The (001) facet of galena (PbS) (14.8 Å thick) was studied in PET-OMat-S (machine-learned potential), where its surface energy per unit area equals 0.20 J m-2.